First-principles data

AgCuMn2Sb2 (#115), -0.75% biaxial strain in the (001) plane | GGA-PBE | density of states N(E) averaged over approximately E_F ± 0.2 eV: 0.470 states/eV per atom | largest atomic spin magnetic moment: 3.790 μB
NaTiNBr (R3m) | GGA-PBEsol | density of states N(E) averaged over approximately E_F ± 0.2 eV: 0.404 states/eV per atom | average v_F: 1.829 10⁵ m/s | spin polarization around the Fermi energy: 29.56 % | largest atomic spin magnetic moment: 0.704 μB
MoCo2Si6 (#164), at 5 GPa | r²SCAN | density of states N(E) averaged over approximately E_F ± 0.2 eV: 0.318 states/eV per atom
alpha-Ga | RPBE | density of states N(E) averaged over approximately E_F ± 0.2 eV: 0.220 states/eV per atom
TiMo2Si6 (#21), +1.5% shear strain between [010] and [001] | GGA-PBEsol | density of states N(E) averaged over approximately E_F ± 0.2 eV: 0.391 states/eV per atom | strain energy per atom: 1.377 meV/atom | shear stress: 2.166 GPa
WReS2Se2, freestanding sheet | GGA-PBEsol | density of states N(E) averaged over approximately E_F ± 0.2 eV: 0.452 states/eV per atom
B1 ScP | GGA-PBEsol | density of states N(E) averaged over approximately E_F ± 0.2 eV: 0.133 states/eV per atom | polarization-averaged intraband plasma energy: 3.251 eV | direction-averaged resistivity scaling figure of merit (ρ_0λ): 34.96 10⁻¹⁶ Ω m²
TaVMoSi6 (#3) | WC | density of states N(E) averaged over approximately E_F ± 0.2 eV: 0.402 states/eV per atom
Pd2Au3Cd2Si3 (#10), on the lattice of Pd2Au3In2Si3 | GGA-PBE (remark: doubtful) | density of states N(E) averaged over approximately E_F ± 0.2 eV: 0.366 states/eV per atom
Li6CSe (#187), at 12 GPa | GGA-PBE | density of states N(E) averaged over approximately E_F ± 0.2 eV: 0.102 states/eV per atom
HfNbO4 (#166) | GGA-PBE | density of states N(E) averaged over approximately E_F ± 0.2 eV: 0.966 states/eV per atom
Ni3Zn3Ge2 (#25), +3.38% shear strain between [001] and [010] | GGA-PBEsol | density of states N(E) averaged over approximately E_F ± 0.2 eV: 0.388 states/eV per atom | strain energy per atom: 2.224 meV/atom | shear stress: 1.638 GPa
RhCo (R-3m), at 3 GPa | GGA-PBEsol | density of states N(E) averaged over approximately E_F ± 0.2 eV: 1.495 states/eV per atom | average v_F: 3.632 10⁵ m/s | spin polarization around the Fermi energy: -17.26 % | largest atomic spin magnetic moment: 1.770 μB
Sn2CGe (#160) | GGA-PBE | density of states N(E) averaged over approximately E_F ± 0.2 eV: 0.181 states/eV per atom
Au2AgBi (#187) | WC | density of states N(E) averaged over approximately E_F ± 0.2 eV: 0.411 states/eV per atom | average v_F: 8.579 10⁵ m/s
NbAlB4 (Pmmm) | revPBE | density of states N(E) averaged over approximately E_F ± 0.2 eV: 0.222 states/eV per atom